Calculated properties

Calculations on Ba2CaS3 in Immm with PET-OMAD-S (machine-learned potential) yield a lowest optical phonon frequency at Γ (imaginary shown as negative) of 64.90 cm^-1.

With r2SCAN, we obtain for BaCaIn₂Al₂Te₈ in No. 89 (-2% equibiaxial strain in (001)) a lowest optical phonon frequency at Γ (imaginary shown as negative) of 41.95 cm^-1, a relative permittivity εr (electronic contribution, averaged over directions) of 7.617 and a directionally averaged long-wavelength refractive index of 2.760.

With PBEsol, we obtain for Ti2MoAl2 in C2/m a lowest optical phonon frequency at Γ (imaginary shown as negative) of 151.2 cm^-1, an electron-phonon coupling strength λ of 0.455 and an average distance an electron travels between collisions at room temperature of 3.632 nm.

With SevenNet-l3i5 (machine-learned potential), we obtain for Co₂InGe₂ in No. 164 a lowest optical phonon frequency at Γ (imaginary shown as negative) of 15.12 cm^-1.

With PBEsol, we obtain for TiPd3Si8 in Pm-3m a lowest optical phonon frequency at Γ (imaginary shown as negative) of -110.2 cm^-1.

With r2SCAN, we obtain for In₃Al₄As₇ in No. 160 a lowest optical phonon frequency at Γ (imaginary shown as negative) of 31.37 cm^-1, a mean κ_lat (T = 300 K) of 21.17 W/m·K, a κL perpendicular to c at room temperature of 25.51 W/m·K, a c-axis phonon thermal conductivity κph at room temperature of 12.48 W/m·K and an average κL at room temperature (isotopically pure) of 21.20 W/m·K.

Calculations on Ba₂SrMn₂O₈ in No. 166 (-0.75% equibiaxial strain in (0001)) with HSE06 yield a lowest optical phonon frequency at Γ (imaginary shown as negative) of -51.83 cm^-1.

Calculations on LuCoIrGe₂ in No. 119 (+1.5% equibiaxial strain in (001)) with PBEsol yield a lowest optical phonon frequency at Γ (imaginary shown as negative) of 86.59 cm^-1.